Simulation summary

At the transition-state theory on rev-vdW-DF2//r2SCAN+rVV10 level, the reaction GeCl4(g) → GeCl3* + Cl* (dissociative adsorption) at neighbouring atoms of two dimers in one row (bare Si and bare Si) on H-terminated Si(001)-(2×1) except at the reaction site (2.36 nm² cell) (remark: r2SCAN+rVV10 missed its lab check on barriers; a lower path may exist) shows a log10 k (s⁻¹) for barrier crossing from the adsorbed state, 800 °C of 12.2 and a log10 k (s⁻¹) for barrier crossing from the adsorbed state, 1000 °C of 12.2.

According to PBE0-D3(BJ)/SMD//B3LYP-D4, the reaction in which H2O2 in water oxidizes the germanium–silicon bond of the SiGe model cluster Ge(SiH3)(OH)2-SiH3 (6 further explicit waters, etchant at 1 mol/L, multistep oxidation) (remark: this method missed its lab check; no saddle was found, so a constrained structure stands in for it) has a free energy of the third transition state (Ge-Si bond breaking) with respect to the isolated reactants at 25 °C of 62.6 kJ mol⁻¹.

At the r2SCAN+rVV10 level, SiF4 on the clean bixbyite Y2O3(111) surface (coverage 0.52 per nm², reacted: split into SiF3 (on O and Y) and F (on Y), 1 Si-F bond opened) (remark: not checked against measurements; other products may be lower) shows a reactive adsorption energy relative to the gas-phase molecule (negative = exothermic) of -3.06 eV.

According to BEEF-vdW on rev-vdW-DF2 geometries, an ordered monolayer of the thiol C18H38S (R-SH → RS* + ½ H2, R = octadecyl) on bare W(110) (4.72 molecules per nm², 1 per cell) (remark: not checked against measurements) has an energy change per molecule on reaction of the gas with the uncoated surface (negative if energy is released) of -3.26 eV and a work function of the surface without the monolayer of 5.07 eV.

According to r2SCAN on HSE06 geometries, the C_Si–C_i center in 4H-SiC [#186] (4H polytype, charge +1, spin 1/2, on the quasi-cubic site of Si, about Cs symmetry, nucleus: C with 3 C at 1.40 to 1.47 Å, part of the defect, 1.4 Å from the atom with the most spin) has an integrated spin magnetization in the atom's Voronoi volume of -0.008 electrons.

According to HSE06 on r2SCAN geometries, an O atom (bonded to 1 In, 1 Ga and 1 Zn; 3.35 Å from the defect) at an O vacancy (charge 0; the missing O was bonded to 1 In, 1 Ga and 2 Zn; nearest metals Ga at 1.6 Å, Zn at 1.7 Å, In at 2.1 Å, Zn at 2.6 Å and Ga at 3.3 Å) in amorphous In-Ga-Zn oxide (In:Ga:Zn = 1:1:4) (remark: such values missed their lab check; a learned potential made the glass) has a ¹⁷O quadrupole coupling constant (C_Q) of 5.10 MHz.

At the r2SCAN+rVV10 level, a short-circuited RhAl/PbZr0.5Ti0.5O3/RhAl (001) heterostructure with Rh-terminated RhAl and with PbZr0.5Ti0.5O3 in the tetragonal P4mm phase (16 cation planes thick, ending in (Zr,Ti)O2 below and PbO above, ordered alloy, CsCl-type RhAl strained to fit the film, abrupt single-domain model, polarized away from the top interface, planes counted from the interface that the polarization points away from) (remark: not checked against measurements; the electrode is strained by up to 5.2%) shows a layer-resolved density of states at E_F for cation layer 1 of 0.11 per eV per cation, a layer-resolved density of states at E_F for cation layer 2 of 0.019 per eV per cation, a layer-resolved density of states at E_F for cation layer 3 of 0.0058 per eV per cation, a layer-resolved density of states at E_F for cation layer 4 of 0.00092 per eV per cation, a layer-resolved density of states at E_F for cation layer 5 of 0.00026 per eV per cation and a layer-resolved density of states at E_F for cation layer 6 of 3e-05 per eV per cation.

At the DFT (LDA) level, Pca2₁ HfO2 with 6.25% Tb on cation sites, compensated by vacancies on 1.56% of O sites (stress-free, one quasi-random Hf30Tb2O63 cell, uniform polarization reversal with oxygen crossing the cation planes, through Pbcm) (remark: not checked against measurements) shows an activation barrier for ferroelectric switching of 159.4 meV per formula unit, an E_reversed − E_initial (dopants fixed in place) of 3.1 meV per formula unit and a P_s = ΔP/2 along the c axis of 66.8 μC cm⁻².